First-principles data

When the copper chromium disulfide (11-20) surface (R3m, no. 160) (3.5 Å slab) is calculated with HSE06, the magnetic moment is 0.75 μB/atom.
We ran r²SCAN on FePtNi (P3m1, no. 156) and found that its magnetic moment is 1.32 μB/atom.
We ran LDA on the rutile molybdenum dioxide (100) surface (11.7 Å slab) and found that its magnetic moment is 0.34 μB/atom.
We ran PBEsol on TiVO<sub>4</sub> (Pmn2<sub>1</sub>, no. 31) and found that its magnetic moment is 0.17 μB/atom.
When a (110)-oriented slab of titanium nitride (ca. 9 Å thick, outermost titanium exchanged for tantalum) is calculated with PBE (remark: doubtful), the magnetic moment is 0.05 μB/atom.
When Fe<sub>5</sub>Co<sub>2</sub> (C2/m, no. 12) is calculated with PBEsol, the magnetic moment is 2.29 μB/atom.
When FeCoNi<sub>2</sub>B<sub>2</sub> (Fmm2, no. 42) is calculated with LAK, the magnetic moment is 0.75 μB/atom.
When Mn1 Ni1 O6 Ti2 (R3, No. 146) is calculated with mBJ (remark: not the ground state), the magnetic moment is 0.70 μB/atom.
We ran PBEsol on bcc iron (Im-3m, no. 229) and found that its magnetic moment is 2.19 μB/atom. In experiments on Fe (Im-3m), the saturation moment per atom is 2.2 μB (bulk).
When the Fe<sub>2</sub>CoNiB<sub>2</sub> (110) surface (Fmm2, no. 42) (7.1 Å slab) is calculated with r²SCAN, the magnetic moment is 1.08 μB/atom.
We ran PBEsol on the FeCoB<sub>2</sub> (010) surface (Pmc2<sub>1</sub>, no. 26) (7.9 Å slab) and found that its magnetic moment is 0.51 μB/atom.
When AsPV<sub>2</sub>O<sub>8</sub> (Amm2, no. 38) is calculated with revTPSS, the magnetic moment is 0.33 μB/atom.
When Na<sub>2</sub>CuF<sub>4</sub> (P2<sub>1</sub>/c, no. 14) is calculated with revPBE, the magnetic moment is 0.14 μB/atom.
When the (101) surface plane of tetrataenite (NiFe) (16.5 Å slab) is calculated with PBE, the magnetic moment is 1.66 μB/atom.
We ran PBEsol on a (100)-oriented slab of PdNi (≈13-Å-thick layer, film plane {111} in the underlying cubic frame) and found that its magnetic moment is 0.55 μB/atom.
When CoCu (P-3m1) is calculated with LDA (VWN), the magnetic moment is 0.77 μB/atom.